DFT results

- (H2)_i in low-density a-InGaZnO4 (ρ = 5.53 g cm⁻³), averaged over void-adjacent sites: HISS (remark: a learned potential made the glass; not checked against measurements) barrier height of the easiest single hop of H2 to a new site, charge state 0 0.61 eV, lowest single-hop barrier for H2 dissociation into a metal-bound H and a hydroxyl in charge state 0 0.78 eV